First-principles data

Q: What does B2GP-PLYP-D3(BJ)//ωB97X-D3(BJ) give for the SiH₂ClSiH₂ + H channel of gas-phase Si₂H₅Cl dissociation (parent molecule: chlorodisilane) (remark: not checked against measurements)?
A: The bond dissociation energy (BDE) at 0 K is 3.67 eV.